Computed values

formula & system & functional & remark & result \\
\hline
bare AlN(10-10) & etch step *NH2 + *NH → *N + NH3(g) (NH3 forming from NH2 and a neighbouring NH; once the site has reacted with 3 HF), 0.93 nm² cell & r²SCAN+rVV10 & not checked against measurements; other bonds change too; the initial surface may have a lower form & reaction energy (to the separated products, at the best site found) 2.71 eV \\
the reaction cyclo[CCHCHCHCHCH]* + O* → cyclo[CCCHCHCHCH]* + OH* on Mo(110) & - & r²SCAN+rVV10//rev-vdW-DF2 & not checked against measurements & reaction energy (each species adsorbed separately) 0.79 eV \\
the reaction Ir(chd)* → Ir(cyclo[CH2CHCHCHCHCH])* + H* on Ir(211) & chd: 1,3-cyclohexadiene & RPBE//rev-vdW-DF2 & this method puts whole depositions too far uphill & reaction energy (each species adsorbed separately) -0.48 eV \\
reaction RhF* + H* → Rh* + HF* on Si-terminated MnP-type RhSi(011) (axes b < a < c) & - & r²SCAN+rVV10//rev-vdW-DF2 & this method puts whole depositions too far uphill; a bond is so stretched that an adsorbate may be little more than its pieces & reaction energy (each species adsorbed separately) 0.98 eV \\
splitting of chemisorbed SiH$_{3}$Br into adsorbed SiH$_{2}$Br and a hydrogen adatom on Si-terminated WSi$_{2}$(112) with the tetragonal structure & - & RPBE//rev-vdW-DF2 & not checked against measurements & reaction energy (each species adsorbed separately) -1.20 eV \\
hydroxylated monoclinic HfO$_{2}$(001) with 7.6×10¹⁴ cm⁻² bridging OH groups & reaction O-H* + (O)2Hf(NEtMe)2* → (O)3Hf(NEtMe)* + HNEtMe (later ligand exchange; following O-H* + Hf(NEtMe)4 → O-Hf(NEtMe)3* + HNEtMe and then O-H* + O-Hf(NEtMe)3* → (O)2Hf(NEtMe)2* + HNEtMe; the grafted Hf is bonded to three O of the surface), 1.06 nm² cell & ωB97M-V//r²SCAN+rVV10 & not checked against measurements; may be largely strain & reaction energy (to the separated products) 1.03 eV; reaction energy (to the adsorbed products, before desorption) -0.33 eV; desorption energy of the gaseous product 1.36 eV \\
elementary step CH$_{3}$CH$_{2}$CH$_{3}$* + * → CH$_{3}$CH$_{2}$CH$_{2}$* + H* on C54-TiSi$_{2}$(111) with Si termination & - & r²SCAN+rVV10//rev-vdW-DF2 & not checked against measurements & reaction energy (each species adsorbed separately) 0.06 eV \\
reaction Ir(acac)(CO)* → Ir(CO)* + acac* on Si-terminated IrSi(011) (axes b < a < c) & acac: acetylacetonate & r²SCAN+rVV10//rev-vdW-DF2 & this method puts whole depositions too far uphill & reaction energy (each species adsorbed separately) 0.29 eV \\
dissociation of adsorbed CN into adsorbed C and N atoms on the Al/Co-terminated CoAl(110) surface & - & rev-vdW-DF2 & not checked against measurements & reaction energy (each species adsorbed separately) 0.07 eV \\
otherwise clean silicon (001)-(2×1) surface & reaction SiH2Cl* → SiH2* + Cl* (decomposition of an adsorbed fragment; the group's Cl moves to a surface Si atom that is three or more bonds from its site, and its Si atom bonds to a surface Si atom that is two bonds from its site) at the two atoms of one dimer (Ge-SiH2Cl and Ge-Cl), 2.36 nm² cell & rev-vdW-DF2//r²SCAN+rVV10 & not checked against measurements; a state with two lone dangling bonds may have a lower, spin-polarized form & reaction energy -0.39 eV \\
elementary step CH$_{2}$CO* + * → CH$_{2}$C* + O* on Ru(0001) & - & rev-vdW-DF2 & not checked against measurements & reaction energy (each species adsorbed separately) -1.09 eV \\
CH$_{2}$NH$_{2}$(a) → CH$_{2}$(a) + NH$_{2}$(a), IrAl(110), Al/Ir termination & - & r²SCAN+rVV10//rev-vdW-DF2 & not checked against measurements & reaction energy (each species adsorbed separately) 0.01 eV \\
CCHCHCHC(a) → CCHCHCC(a) + H(a) on RhAl(110)-Al/Rh & - & optB88-vdW//rev-vdW-DF2 & not checked against measurements & reaction energy (each species adsorbed separately) 0.52 eV \\
*AlCl$_{2}$ → *AlCl + *Cl on theta-CuAl$_{2}$(001) (Al-terminated) & - & r²SCAN+rVV10//rev-vdW-DF2 & this method puts whole depositions too far uphill & reaction energy (each species adsorbed separately) 0.35 eV \\
the reaction Ni(tmeda)(C2H5)Cl* + H* → Ni(tmeda)Cl* + C2H6* on Al/Ni-terminated NiAl(110) & tmeda: tetramethylethylenediamine & optB88-vdW//rev-vdW-DF2 & this method puts whole depositions too far uphill & reaction energy (each species adsorbed separately) -1.48 eV \\
Ti(0001) with 0.8 F per nm² on its terrace & etch step *Ti + *F → TiF(g) (the Ti is an adatom, and takes F from the terrace), 1.19 nm² cell & RPBE//r²SCAN+rVV10 & not checked against measurements; its electronic state is in doubt; r2SCAN+rVV10's magnetism here may be an artefact; the open-shell product is less sure & reaction energy (to the separated products) 3.91 eV; desorption energy of the gaseous product 3.65 eV \\
amorphous Si$_{3}$N$_{4}$, surface groups: 4.3 NH$_{2}$/nm² + 4.3 NH/nm² & reaction N-H* + Hf(MeCp)2Me(OMe) → N-Hf(MeCp)2(OMe)* + CH4 (Hf(MeCp)2Me(OMe) = methoxo(methyl)bis(methylcyclopentadienyl)hafnium), 1.16 nm² cell & r²SCAN+rVV10 & not checked against measurements; its edge-sharing tetrahedra may be unusually reactive; one patch of a glass that a learned potential made; the slab has a lower form & reaction energy (from the separated reactants to the adsorbed products) -2.12 eV; reaction energy (from the separated reactants to the separated products) -1.95 eV; desorption energy of the gaseous product 0.17 eV \\
the reaction SiF3N(CH3)2* → N(CH3)2* + SiF3* on Si-terminated Mo3Si(110) & - & RPBE//rev-vdW-DF2 & not checked against measurements & reaction energy (each species adsorbed separately) -0.35 eV \\
elementary step Ta(NH$_{3}$)Br* → Ta(NH$_{2}$)Br* + H* on the N-terminated (10-11) surface of ε-phase TaN & - & optB88-vdW//rev-vdW-DF2 & this method puts whole depositions too far uphill & reaction energy (each species adsorbed separately) -1.55 eV \\
elementary step CHC(O)CHC(C)O* + O* → CC(O)CHC(C)O* + OH* on Rh(211) & - & optB88-vdW//rev-vdW-DF2 & not checked against measurements & reaction energy (each species adsorbed separately) -0.62 eV \\
adsorbed NH$_{3}$ + adsorbed F → adsorbed NH$_{2}$ + adsorbed HF on Ru/Si-terminated CsCl-type RuSi(110) & - & RPBE//rev-vdW-DF2 & not checked against measurements & reaction energy (each species adsorbed separately) 1.27 eV \\
Cu native-oxide surrogate, Cu$_{2}$O(100) with 5.6 bridging OH per square nanometer & reaction Mo(cht)(CO)3 → C10H7MoO3* + H* (by C-H scission; Mo(cht)(CO)3 = tricarbonyl(cycloheptatriene)molybdenum), 1.43 nm² cell & HSE06-D3(BJ)//r²SCAN+rVV10 & not checked against measurements & reaction energy (from the separated reactants to the adsorbed products) 0.29 eV \\
amorphous TiO2 with 4.1 OH per nm² & reaction O-H* + Ru(EtCp)2 → O-Ru(EtCp)* + EtCpH (Ru(EtCp)2 = bis(ethylcyclopentadienyl)ruthenium) at a full inhibitor layer of butanethiol (bound by BuSH + OH* → C4H9S* + H2O; 2.7 per nm²), 1.46 nm² cell & rev-vdW-DF2//r²SCAN+rVV10 & not checked against measurements; one patch of a glass that a learned potential made; the separated products may be too high & reaction energy (from the separated reactants to the separated products) 1.94 eV \\
wurtzite CoO(0001) with 5.7 bridging OH per nm² (a model of native cobalt oxide) & reaction O-H* + Ru(EtCp)2 → O-Ru(EtCp)* + EtCpH (Ru(EtCp)2 = bis(ethylcyclopentadienyl)ruthenium) at a full inhibitor layer of acetylacetone (enol) (bound by Hacac + OH* → C5H7O2* + H2O; 2.8 per nm²), less one molecule per cell,, 1.40 nm² cell & rev-vdW-DF2//r²SCAN+rVV10 & not checked against measurements; other bonds change too; this method nearly closes the oxide's gap & reaction energy (from the separated reactants to the adsorbed products) 1.24 eV \\